DFT results

We ran HISS on N on O's site with added H near the interface of amorphous SiO2 on amorphous InGaZnO4 (1.3 Å into the amorphous InGaZnO4 from interface 1) (remark: one site in one model; a metastable level in HSE06; the glass itself may hold the carrier; the passivant doesn't stay bonded at the defect; includes a wider rearrangement of the stack; an unsure charge correction; the same calculation in HSE06 missed its lab check) and found that its ε(+6/+5) − E_VBM, a-InGaZnO4 is 2.88 eV and its ε(+4/+3) − E_VBM, a-InGaZnO4 is 3.40 eV.